First-principles data

Task: estimate the TPSS result for NiCuAl4 in P3m1.
Answer: D(E) averaged from about 0.2 eV below to about 0.2 eV above EF 0.340 states/eV per atom

Q: What does DFT (PBEsol) give for GeSb2Te4 (GST124) in R-3m ((0001) in-plane biaxial strain of +3%) (remark: doubtful)?
A: The strain energy Es is 8.067 meV per atom.